Simulation summary

## theta-aluminum oxide, pair made of silicon at the aluminum position and silicon at the aluminum position, charge -2, Cs symmetry
RPBE at r2SCAN's lattice results
average distance to 3 neighbouring O atoms from the defect Si whose closest O is nearer: 1.671 angstrom
average distance to 3 neighbouring O atoms from the defect Si whose closest O is further away: 1.765 angstrom